First-principles data

When La2Pt [Pnma] is calculated with r2SCAN, the D(E_F) with spin-orbit interaction is 0.98 per eV per atom and the cohesive energy including spin-orbit coupling is 5.17 eV/atom.
When Cu2HgGeSe2S2 [Fmm2] is calculated with HSE06, the theoretical minimum direct band gap is 0.85 eV, the theoretical band gap with SOC is 0.80 eV and the theoretical direct band gap with SOC is 0.82 eV.
When tetragonal Sc2Mn [No. 139] is calculated with r2SCAN, the magnetic moment is 0.73 μB per atom.
When tetragonal Ba2MnRuO6 [No. 139] is calculated with r2SCAN+U, the average volume per atom is 13.0 Å^3/atom.
When monoclinic TlPbMnCl5 [No. 15] is calculated with r2SCAN+U+rVV10 shifted to the HSE06 gap, the optical absorption edge at 1 μm⁻¹ (direct transitions only) is 4.78 eV, the theoretical absorption onset relative to the band gap is 0.19 eV, the optical absorption edge at 10 μm⁻¹ (direct transitions only) is 4.93 eV, the absorption coefficient at 589 nm from direct transitions is 0.00 per μm and the photovoltaic efficiency limit of a 0.5 μm film from direct optical transitions is 0.0 %.
When tetragonal Ba2AuZn [No. 123] is calculated with r2SCAN, the C_abs/V of a small sphere in water (400–700 nm) is 41 μm²/μm³ and the C_abs/V of a small sphere in water (700–1350 nm) is 9.1 μm²/μm³.
We ran r2SCAN + SOC on orthorhombic Pb2OClF [No. 67] and found that its spin-splitting energy ΔE (VB) is 0.00 meV, its valence-band spin-splitting strength α_v is 0.00 eV Å, its spin splitting of the conduction band is 0.00 meV and its spin-splitting strength α in the conduction band is 0.00 eV Å.
We ran r2SCAN+rVV10 on Ca2Bi3 [Immm] and found that its n(Bi 6s) per atom summed over filled states is 1.9, its occupied Bi 6s band center relative to the Fermi level is -10.68 eV, its n(Bi 6p) per atom summed over filled states is 3.9 and its occupied Bi 6p band center relative to the Fermi level is -2.22 eV.